First-principles data

Compound; Symmetry; Case; Functional; Result
intermetallic VPt; Pm-3m; on the lattice of VRu; OFR2; largest atomic spin magnetic moment 1.585 μB
europium dicarbide; I4/mmm; +3% biaxial strain in the (001) plane; HSE12; "largest atomic spin magnetic moment 6.904 μB; E_strained − E_unstrained 10.93 meV per atom; direction-averaged in-plane stress σ_ip (positive for tension) 2.915 GPa"
Ba2SrMn2O8 (barium strontium manganese oxide); R-3m; -; PBEsol+SOC; "largest atomic spin magnetic moment 1.564 μB; magnitude of the largest atomic orbital magnetic moment 0.033 μB"
CoPtF6; R-3; +1.6% biaxial strain in the (10-10) plane; GGA-PBEsol; "largest atomic spin magnetic moment 2.589 μB; E_strained − E_unstrained 1.673 meV per atom; direction-averaged in-plane stress σ_ip (positive for tension) 1.351 GPa"
NaTlFe2Te4 (sodium thallium iron telluride); C2; -; mTASK; largest atomic spin magnetic moment 3.421 μB
CoZnI3Br; P1; -; HSE06+D3(BJ); largest atomic spin magnetic moment 2.616 μB
NaOsF6 (sodium osmium fluoride); R-3; -; AM05; largest atomic spin magnetic moment 2.162 μB
BaMoAsO6; P312; -; HSE; largest atomic spin magnetic moment 0.608 μB
Mn2CoAl; F-43m; +1% uniaxial strain along [001]; HLE17; largest atomic spin magnetic moment 3.757 μB
SrFe2S4 (strontium iron sulfide); I4/m; on the lattice of BaFe2S4; r²SCAN; largest atomic spin magnetic moment 3.269 μB
CuSnF6 (copper tin fluoride); P-1; -3% uniaxial strain along [010]; r²SCAN; "largest atomic spin magnetic moment 0.817 μB; E_strained − E_unstrained 1.100 meV per atom; uniaxial stress (+ tensile, − compressive) -0.913 GPa"
Fr2MnCl6 (francium manganese chloride); Fm-3m; -; HSE; largest atomic spin magnetic moment 3.246 μB
MnPd2O6 (manganese palladium oxide); P-31m; -; HSE; largest atomic spin magnetic moment 3.008 μB